Computed values

compound, system, theory, remark, work function Φ of the uncoated substrate [eV]
bare Cu(111), "ordered monolayer of the phosphonic acid C6H2F5O3P (R-PO(OH)2 → RPO3H* + ½ H2, R = pentafluorophenyl), 2.6 molecules per nm², 1 per cell", optB88-vdW on rev-vdW-DF2 geometries, not checked against measurements; noisy by about 0.05 eV, 5.09
bare W(110), "ordered monolayer of the sulfonic acid C4H10O3S (R-SO3H → RSO3* + ½ H2, R = butyl), 3.54 molecules per nm², 1 per cell", optB88-vdW on rev-vdW-DF2 geometries, not checked against measurements; noisy by about 0.05 eV, 5.06
bare Au(111) surface, "ordered monolayer of the thiol C18H38S (R-SH → RS* + ½ H2, R = octadecyl), coverage 4.58 molecules nm⁻², 1 per surface cell", rev-vdW-DF2, not checked against measurements; without the herringbone reconstruction, 5.44
bare Ta(110) surface, "ordered monolayer of the phosphonic acid C4H11O3P (R-PO(OH)2 → RPO3H* + ½ H2, R = butyl), coverage 5.21 molecules nm⁻², 2 per surface cell", rev-vdW-DF2, not checked against measurements, 5.00
bare Ir(111) surface, "ordered monolayer of the thiol C18H38S (R-SH → RS* + ½ H2, R = octadecyl), coverage 3.93 molecules nm⁻², 1 per surface cell", BEEF-vdW on rev-vdW-DF2 geometries, not checked against measurements, 5.71
bare Mo(110) surface, "ordered monolayer of the carboxylic acid C11H5F17O2 (R-COOH → RCOO* + ½ H2, R = 1H,1H,2H,2H-perfluorodecyl), coverage 2.86 molecules nm⁻², 1 per surface cell", BEEF-vdW on rev-vdW-DF2 geometries, not checked against measurements, 4.79
bare TiN(100), "ordered monolayer of the phosphonic acid C18H39O3P (R-PO(OH)2 → RPO3* + H2, R = octadecyl), 3.2 molecules per nm², 2 per cell", optB88-vdW on rev-vdW-DF2 geometries, not checked against measurements; noisy by about 0.05 eV, 3.19
bare Co(0001) surface, "ordered monolayer of the thiol C8H18S (R-SH → RS* + ½ H2, R = octyl), coverage 5.44 molecules nm⁻², 2 per surface cell", optB88-vdW on rev-vdW-DF2 geometries, not checked against measurements; noisy by about 0.05 eV, 5.23